zinc-blende indium phosphide, B atom occupying an In lattice site
functional: r2SCAN+rVV10
distance from the B atom to its nearest neighbour, P (charge 0): 2.09 Å
displacement of the B atom from the lattice site (charge 0): 0.04 Å